First-principles data

Task: estimate the HSE06 hybrid DFT result for the Mg-Sc pair (Mg_{Hf}–Sc_{Hf}) in o-hafnia (Pca2₁, No. 29) (charge 0, spin 1/2, about C1 symmetry, nucleus: Hf with 7 O at 2.07 to 2.23 Å, 2.12 Å from the atom with the most spin) (remark: a lower, rearranged state exists; the electron may be partly the host's own).
Answer: net spin on the atom (in its Voronoi cell) -0.012 electrons, net s spin on the atom (in its PAW sphere) -0.001 electrons, net p spin on the atom (in its PAW sphere) -0.001 electrons and net d spin on the atom (in its PAW sphere) -0.013 electrons

Task: estimate the DD-PBE0 on HSE06 geometries result for the C-S pair (C_{Si}–S_{C}) in 4H-silicon carbide (4H polytype, charge +1, spin 1/2, on the hexagonal site of C and the quasi-cubic site of Si, about Cs symmetry, nucleus: Si with 4 C at 1.87 to 1.89 Å, 2.61 Å from the atom with the most spin, mean of 2 alike).
Answer: net spin on the atom (in its Voronoi cell) 0.035 electrons